Si2GeO6 (C2), Va_{O}[0] (site 2 of 3), 36-atom cell, from the pure elements | revPBE (remark: doubtful: it includes the strain energy of another functional's geometry) | E_form 4.88 eV
Nb3C2I (P-3m1), I_{Nb}[0] (6-fold site), 24-atom cell, from the pure elements | PET-OMat-S (machine-learned potential) | E_form 10.16 eV
1T-NbS2 (P-3m1), Va_{Nb}[0], under +1% of biaxial strain in the (0001) plane, 27-atom cell, Nb-rich | PET-OMAD-S (machine-learned potential) (remark: doubtful: it includes the strain energy of another functional's geometry) | E_form 4.51 eV
PbGe (F-43m), Va_{Ge}[0], 32-atom cell, Ge-rich | DFT-r2SCAN (remark: doubtful: it includes the strain energy of another functional's geometry) | E_form 1.02 eV
Ge3Si3N8 (R3), neutral Ge vacancy, 28-atom cell, from the pure elements | PET-OMat-S (machine-learned potential) | E_form 7.81 eV
Sb4AsTe4Br, neutral Te vacancy (site 1 of 4) in a sheet, 20-atom cell, from the pure elements | DFT-PBEsol | E_form 1.26 eV
CuZn (R-3m), Cu_{Zn}[0], 32-atom cell, Cu-rich | DFT-r2SCAN (remark: doubtful: it includes the strain energy of another functional's geometry) | E_form -0.16 eV
SrCuSb (P6_3/mmc), Sb_{Cu}[0], 24-atom cell, from the pure elements | DFT-PBEsol | E_form 0.99 eV
ZrVSe4 (Pc), Va_{Se}[0] (site 1 of 4), 24-atom cell, from the pure elements | DFT-PBEsol | E_form 1.66 eV
TaSiC2 (P3m1), Ta_{Si}[0] (site 1 of 3), 36-atom cell, from the pure elements | PET-OMat-S (machine-learned potential) | E_form 0.04 eV
Sc3Al2GaN6 (R3), neutral Ga-on-Sc antisite, 24-atom cell, from the pure elements | DFT-PBE | E_form 2.34 eV
PbSiC2 (R3m), Li_{i}[0], under -1% of biaxial strain in the (0001) plane (on the ordered crystal's own axes), 28-atom cell, from the pure elements | PBE+D3(BJ) (remark: doubtful: it includes the strain energy of another functional's geometry) | E_form 0.56 eV
ScTaO4 (Cmmm), Ta_{Sc}[0], 24-atom cell, from the pure elements | DFT-PBEsol (remark: doubtful: it includes the strain energy of another functional's geometry) | E_form 3.27 eV
NbTi3C4 (R-3m), neutral C vacancy (next to 6 Ti), 32-atom cell, from the pure elements | DFT-PBEsol (remark: doubtful: it includes the strain energy of another functional's geometry) | E_form 0.99 eV
Sb4Se3Te3 (P-1), Va_{Te}[0] (6-fold site), 30-atom cell, from the pure elements | DFT-PBEsol | E_form 1.69 eV
LiH2OBr (Cmcm), neutral O interstitial, 40-atom cell, from the pure elements | DFT-r2SCAN (remark: doubtful: it includes the strain energy of another functional's geometry) | E_form 0.79 eV
barium monoferrite (BaFe2S4), Fe_{i}[0], 28-atom cell, from the pure elements | DFT-PBE | E_form 0.95 eV
ZnTe (F-43m), neutral Te vacancy, 32-atom cell, Te-rich | DFT-r2SCAN (remark: doubtful: it includes the strain energy of another functional's geometry) | E_form 3.37 eV
WMoSe2Te2 (P3m1), Va_{W}[0], 24-atom cell, from the pure elements | SevenNet-0+D3(BJ) (machine-learned potential) | E_form 1.52 eV
In6Al (C2/m), neutral In interstitial, 35-atom cell, Al-rich | PET-OMAD-S (machine-learned potential) | E_form 0.76 eV
6R-TaS2 (R3m), neutral H interstitial, 24-atom cell, Ta-rich | PET-MAD-S 1.6 (machine-learned potential) (remark: doubtful: it includes the strain energy of another functional's geometry) | E_form -0.05 eV
ScInN2 (P2/m), Sc_{In}[0] (site 2 of 2), 24-atom cell, from the pure elements | DFT-PBEsol | E_form -4.37 eV
SnGeSi2O8 (Immm), Va_{O}[0] (next to 2 Si), 36-atom cell, from the pure elements | SevenNet-l3i5+D3(BJ) (machine-learned potential) | E_form 3.69 eV
Ge3Si2C (P3m1), Va_{Ge}[0] (next to 3 Ge and 1 Si), 24-atom cell, from the pure elements | DFT-r2SCAN | E_form 1.91 eV
Ga2Al2GeO8 (C2/m), Va_{O}[0] (next to 1 Al and 2 Ga), 39-atom cell, from the pure elements | DFT-PBEsol | E_form 3.99 eV
Cd4Hg2SSe5 (P3m1), Se_{Hg}[0] (next to 1 S and 3 Se), 36-atom cell, from the pure elements | DFT-PBE | E_form 1.59 eV
WMoP3As (Cm), As_{Mo}[0], 36-atom cell, from the pure elements | DFT-PBEsol | E_form 3.67 eV
ZrNb3C4 (R-3m), B_{i}[0], 32-atom cell, from the pure elements | PET-OMat-S (machine-learned potential) | E_form 2.96 eV
α-cristobalite SiO2 (P41212), neutral O interstitial, 24-atom cell, O-rich | PBE+D4 (remark: doubtful: it includes the strain energy of another functional's geometry) | E_form 1.70 eV
Y2BiO2 (I4/mmm), Va_{O}[0], 25-atom cell, from the pure elements | DFT-PBE | E_form 6.04 eV
InGa3TeSe3 (P3m1), Se_{Ga}[0] (site 2 of 3), under +2% of biaxial strain in the (0001) plane (on the ordered crystal's own axes), 32-atom cell, from the pure elements | PET-OMAD-S (machine-learned potential) (remark: doubtful: it includes the strain energy of another functional's geometry) | E_form 1.73 eV
Sn4SSe7 (Pm), neutral Sn vacancy (site 1 of 4), 24-atom cell, from the pure elements | PET-OMat-S+D3(BJ) (machine-learned potential) | E_form 2.74 eV